| formula | case | functional | remark | result |
|---|---|---|---|---|
| W (110), bare | reaction Hf(NEtMe)4 → Hf(NEtMe)3* + NEtMe* (Hf(NEtMe)4 = tetrakis(ethylmethylamido)hafnium) at a full inhibitor layer of butanethiol (bound by BuSH → C4H9S* + ½ H2; 6.1 per nm²), less one molecule per cell,, at a gas pressure of 10 Pa, in a 1.48 nm² simulation cell | transition-state theory on optB88-vdW//r2SCAN+rVV10 | not checked against measurements; from a constrained structure, not a true saddle; the final products' energy is unknown; the reference layer relaxed to a lower form; with estimated vibrations | log10 of the net rate per site in s⁻¹ at 150 °C, ignoring competing reactions -80.6; log10 of the net rate per site in s⁻¹ at 250 °C, ignoring competing reactions -66.5; log10 of the net rate per site in s⁻¹ at 350 °C, ignoring competing reactions -57.0 |
| a-SiO<sub>2</sub> in the dried state (surface concentration of free OH: 1.4/nm²) with Si sites that are strained and exposed | reaction [C6H5N]H* + Ru(EtCp)2 → [C6H5N]Ru(EtCp)* + EtCpH (Ru(EtCp)2 = bis(ethylcyclopentadienyl)ruthenium) at a full inhibitor layer of aniline (bound by aniline → C6H6N* + H*; 1.4 per nm²), less one molecule per cell,, at a gas pressure of 10 Pa, in a 1.45 nm² simulation cell | transition-state theory on HSE06-D3(BJ)//r2SCAN+rVV10 | not checked against measurements; crowded by its periodic images; one patch of a glass that a learned potential made; the slab has a lower form; with estimated vibrations | log10 of the net rate per site in s⁻¹ at 150 °C, ignoring competing reactions -27.5; log10 of the net rate per site in s⁻¹ at 250 °C, ignoring competing reactions -22.8; log10 of the net rate per site in s⁻¹ at 350 °C, ignoring competing reactions -19.6 |
| amorphous HfO<sub>2</sub> surface bearing 6.7 OH groups per nm² | reaction O-H* + HfCp(NMe2)3 → O-Hf(C5H5)(NMe2)2* + HNMe2 (HfCp(NMe2)3 = (cyclopentadienyl)tris(dimethylamido)hafnium) at a full inhibitor layer of 1,2,4-triazole (bound by triazole + OH* → C2H2N3* + H2O; 4.2 per nm²), less one molecule per cell,, simulation cell cross-section 1.19 nm² | HSE06-D3(BJ)//r2SCAN+rVV10 | not checked against measurements; a surface atom is drawn up, over an unknown barrier; from a constrained structure, not a true saddle; one patch of a glass that a learned potential made; the top may be a constrained point on the way into the layer | transition-state energy relative to the separated reactants 0.19 eV; transition-state energy difference between the inhibited and uninhibited surfaces (inhibited − uninhibited, each at its best site) 1.94 eV |
| TiN(100) (clean surface) | reaction MoCl5 → MoCl4* + Cl* at a full inhibitor layer of 1,2-ethanedithiol (bound by ethanedithiol → C2H5S2* + ½ H2; 3.4 per nm²), at a gas pressure of 10 Pa, in a 1.78 nm² simulation cell | transition-state theory on rev-vdW-DF2//r2SCAN+rVV10 | not checked against measurements; from a constrained structure, not a true saddle; other bonds change too; the inhibitors move aside, over an unknown barrier; the rate leaves out the wait in a deeper state, so may be far too fast; the reference layer relaxed to a lower form; the top may be a constrained point on the way into the layer; with estimated vibrations | lg(k<sub>rev</sub>/s⁻¹), T = 400 °C 4.0; log10 of the reaction probability at 400 °C -2.6 |
| Ru (0001), bare | reaction HfCp2Me2 → C12H15Hf* + H* (by C-H scission; HfCp2Me2 = bis(cyclopentadienyl)dimethylhafnium) at a full inhibitor layer of bis(dimethylamino)dimethylsilane (bound by SiMe2(NMe2)2 → SiC6H17N2* + ½ H2; 1.9 per nm²), at a gas pressure of 10 Pa, in a 1.57 nm² simulation cell | transition-state theory on rev-vdW-DF2//r2SCAN+rVV10 | not checked against measurements; an unconfirmed saddle; the inhibitors move aside, over an unknown barrier; with estimated vibrations | Arrhenius activation energy of the reaction from the adsorbed state at 250 °C 1.34 eV; log10 of the forward rate constant from the adsorbed state (s⁻¹) at 250 °C -2.4; lg(k<sub>rev</sub>/s⁻¹), T = 250 °C 4.8; log10 of the reaction probability at 250 °C -15.7 |
| Cu (111), bare | tris(acetylacetonato)rhodium adsorbed, simulation cell cross-section 1.48 nm² | rev-vdW-DF2//r2SCAN+rVV10 | this method missed its lab check on desorption; a lower, reacted state exists | molecular ΔE<sub>ads</sub> (negative for binding) -0.49 eV |